DFT results

At the HISS level, a Si dangling bond (backed by three O) near the interface of SiO2 on Si(001) (model 4) (3.8 Å into the amorphous SiO2 from interface 1, total charge +1, reaction: Si-H + H on an anion → bare Si + H2) (remark: one path at one site in one model; the bonds that change differ from those named; the same calculation in HSE06 missed its lab check) shows a transition state (TS) energy with the noninteracting neutral dangling bond, H₂ gas molecule and Si valence-band-edge hole as the reference of -0.59 eV and a relative energy of the final state (zero = isolated neutral dangling bond + H₂ gas + hole at EV of Si) of -1.48 eV.